## amorphous oxide of Ga and Zn in the atomic ratio 1:2, O atom (neighbours Ga at 1.83 Å (which has 4 O), Zn at 1.94 Å (4 O), Zn at 2.01 Å (4 O)), defect-free, quenched sample 6, 1 eV broadening, energy scale calibrated to ZnO's measured peak
r2SCAN with a full core hole results
remark: not checked against measurements; a learned potential made the glass
peak cross-section of the O K-edge absorption (1st of 4 peaks): 1.03 Mb
peak cross-section of the O K-edge absorption (2nd of 4 peaks): 0.92 Mb
peak cross-section of the O K-edge absorption (3rd of 4 peaks): 0.51 Mb
peak cross-section of the O K-edge absorption (4th of 4 peaks): 0.41 Mb

## amorphous In-Ga-Zn oxide (In:Ga:Zn = 1:3:6), O atom (neighbours Zn at 1.95 Å (which has 4 O), Zn at 1.97 Å (4 O), In at 2.14 Å (5 O), In at 2.28 Å (4 O); 3.15 Å from the defect) at an O vacancy (charge 0; the missing O was bonded to 3 In and 1 Zn; nearest metals In at 2.0 Å, Zn at 2.4 Å, In at 2.5 Å, In at 2.5 Å and In at 3.0 Å), 1 eV broadening, energy scale calibrated to ZnO's measured peak
r2SCAN with a full core hole results
remark: not checked against measurements; a learned potential made the glass; it may ionize in a larger cell
peak cross-section of the O K-edge absorption (1st of 3 peaks): 0.77 Mb
peak cross-section of the O K-edge absorption (2nd of 3 peaks): 0.95 Mb
peak cross-section of the O K-edge absorption (3rd of 3 peaks): 0.33 Mb

## amorphous In-Ga-Zn oxide (In:Ga:Zn = 4:1:1), O atom (neighbours In at 2.10 Å (which has 5 O), In at 2.12 Å (6 O), In at 2.16 Å (6 O), In at 2.24 Å (6 O)), defect-free, quenched sample 2, 1 eV broadening, energy scale calibrated to ZnO's measured peak
r2SCAN with a full core hole results
remark: not checked against measurements; a learned potential made the glass
peak cross-section of the O K-edge absorption (1st of 4 peaks): 0.92 Mb
peak cross-section of the O K-edge absorption (2nd of 4 peaks): 0.74 Mb
peak cross-section of the O K-edge absorption (3rd of 4 peaks): 0.94 Mb
peak cross-section of the O K-edge absorption (4th of 4 peaks): 0.33 Mb

## amorphous oxide of In and Ga in the atomic ratio 3:1, O atom (neighbours In at 2.02 Å (which has 4 O), In at 2.10 Å (5 O), In at 2.12 Å (6 O); 3.16 Å from the defect) at an O vacancy (charge +2; the missing O was bonded to 2 In and 1 Ga; nearest metals Ga at 2.1 Å, In at 2.5 Å, In at 2.7 Å, In at 3.1 Å and In at 3.2 Å), 1 eV broadening, energy scale calibrated to ZnO's measured peak
LAK with a full core hole on r2SCAN geometries results
remark: not checked against measurements; a learned potential made the glass
peak cross-section of the O K-edge absorption (1st of 4 peaks): 0.73 Mb
peak cross-section of the O K-edge absorption (2nd of 4 peaks): 0.70 Mb
peak cross-section of the O K-edge absorption (3rd of 4 peaks): 0.78 Mb
peak cross-section of the O K-edge absorption (4th of 4 peaks): 0.38 Mb